{"compound": "MgHgZnCdTe4", "space_group": "Cm", "method": "DFT (PBEsol)", "electron band mass [mₑ]": 0.06}
{"compound": "trigonal AlGa₃Se₄F₄", "space_group": "P3m1, No. 156", "method": "r2SCAN+D3(BJ)", "electron band mass [mₑ]": 0.24}